- intermetallic PaRuZn2 [P2_1/m]: r2SCAN states at the Fermi level per eV per atom of its element (Pa 6d) 0.40, states at the Fermi level per eV per atom of its element (Pa 5f) 0.71, states at the Fermi level per eV per atom of its element (Ru 4d) 0.23, states at the Fermi level per eV per atom of its element (Zn 3d) 0.006
- scandium zirconium tantalum nitride Sc3Zr2TaN6 [C2/m]: r2SCAN absorption of a small sphere in water (400 to 700 nm) 49 μm²/μm³, absorption of a small sphere in water (700 to 1350 nm) 2.7 μm²/μm³
- holmium iron iodide Ho7FeI12 [R-3]: r2SCAN+rVV10 other spins edge below the valence band top 0.12 eV, other spins edge above the conduction band bottom 0.05 eV
- intermetallic Ba10SrCa6 [C2/m]: r2SCAN density 2.84 g/cm³
- Na4CuIn3O8 [C2/m]: r2SCAN field gradient Vzz (Cu) -19.6 ×10²¹ V/m², field gradient's asymmetry (Cu) 0.04, quadrupole coupling size (Cu) 104 MHz, highest NQR line (Cu) 52.0 MHz
- C12H10Cl2CuN2O5 [P-1]: r2SCAN+rVV10 electrons per atom (filled shells, C 2p) 2.4, band centre from the valence band top (filled shells, C 2p) -5.52 eV, electrons per atom (filled shells, O 2p) 4.6, band centre from the valence band top (filled shells, O 2p) -4.57 eV, electrons per atom (filled shells, Cl 3p) 5.6, band centre from the valence band top (filled shells, Cl 3p) -1.81 eV
- SrPdGeO5 [C2/c]: r2SCAN gap slope with pressure 10.4 meV/GPa, calculated gap slope with log volume -1.16 eV, calculated least direct gap slope with log volume -1.70 eV, hydrostatic bulk modulus 111 GPa
- potassium copper thorium sulfide K3Cu3Th2S7 [Cmcm]: r2SCAN distance to the next valence band 0.00 eV
- GaAl2CrS6 [C2/c]: HSE06 calculated band gap 2.17 eV
- intermetallic Co4Ni [Immm]: r2SCAN+SOC orbital moments (spins along c, Ni) 0.042 μB, orbital moments (spins along b, Ni) 0.042 μB
- intermetallic RuIr2Cu [P4/mmm]: r2SCAN electrons per atom (filled shells, Ru 4d) 7.1, band centre from the Fermi level (filled shells, Ru 4d) -3.53 eV, electrons per atom (filled shells, Ir 5d) 7.9, band centre from the Fermi level (filled shells, Ir 5d) -3.41 eV, electrons per atom (filled shells, Cu 3d) 9.7, band centre from the Fermi level (filled shells, Cu 3d) -2.92 eV
- intermetallic LaYIn4 [F-43m]: r2SCAN mean Bader basin volume (La) 25.9 Å³, mean Bader basin volume (Y) 20.2 Å³, mean Bader basin volume (In) 27.8 Å³